Simulation summary

MnInAl2 in I4/mmm by LDA -> B_0 112 GPa
BaSrHg₂P₂ in P-3m1, #164 by LDA -> B_0 64 GPa
BiZnSbO in P4/nmm, #129 by MACE-MPA-0 (machine-learned potential) -> B_0 75 GPa
Cu₂SnS₂Te in Imm2, #44 by WC -> B_0 65 GPa
Sc₃TaSn₂ in P-3m1, #164 by PET-OMAD-S (machine-learned potential) -> B_0 91 GPa
InNiGaF6 in P312 by r2SCAN -> B_0 44 GPa
MgY₂ in I4/mmm, #139, in the MgLa₂ lattice by r2SCAN -> B_0 27 GPa
Ir2BC3 in Fmm2 by PBEsol (remark: doubtful) -> B_0 318 GPa
Zn₂Pb₂GeO₈ in C2/m, #12 by MACE-MPA-0+D3(BJ) (machine-learned potential) -> B_0 64 GPa
Ta₅Ti₃ in Im-3m, #229 by PBEsol -> B_0 170 GPa
scheelite-type calcium molybdenum oxide in I4₁/a, #88 by r2SCAN -> B_0 85 GPa [lab value: bulk modulus 81.92 GPa (293 K, adiabatic, Hill average from single-crystal elastic constants)]
LiTiRhSn in F-43m, #216 by PBEsol -> B_0 142 GPa
SiSe₂ (silicon(IV) selenide) in P-3m1, #164 by optB88-vdW -> B_0 39 GPa
HfTaFe₄ in P-3m1, #164 by MACE-MPA-0 (machine-learned potential) -> B_0 170 GPa
Mg3Y3AgCuZn in P-6 by PET-OMat-S (machine-learned potential) -> B_0 55 GPa
Sr₂CrNbO₆ in C2/m, #12, ferromagnetically ordered by PBEsol -> B_0 180 GPa
HfZrIrCo in F-43m by MACE-MPA-0 (machine-learned potential) (remark: not the ground state) -> B_0 166 GPa
Sc₅Co₄Ge in P4/mmm, #123 by PET-OMat-S (machine-learned potential) -> B_0 105 GPa
MoCoSi in F-43m, #216 by HSE06 -> B_0 229 GPa
ScGa₂AlN₄ in I-4, #82 by SevenNet-l3i5 (machine-learned potential) -> B_0 161 GPa
LaPt₃Ge in P4mm, #99 by PET-OMat-S (machine-learned potential) -> B_0 129 GPa
Sc₃Ir₂Hg₃ in P-62m, #189 by PBEsol -> B_0 116 GPa
Sc₄Pd₄SnPb in P4/mnc, #128 by MACE-MPA-0 (machine-learned potential) -> B_0 85 GPa
SrGeS3 in Pm-3m by MACE-MPA-0 (machine-learned potential) -> B_0 56 GPa